{"compound": "amorphous SiO2 surface with an OH density of 4.1 nm⁻²", "system": "reaction O-H* + BCl3 → O-BCl2* + HCl, at a gas pressure of 10 Pa, in a 1.45 nm² simulation cell", "method": "transition-state theory on optB88-vdW//r²SCAN+rVV10", "remark": "not checked against measurements; one patch of a glass that a learned potential made; the slab has a lower form", "Arrhenius activation energy for product desorption into the gas phase at 250 °C [eV]": 0.30, "log10(k_des/s⁻¹) of the gaseous product at 250 °C": 12.4}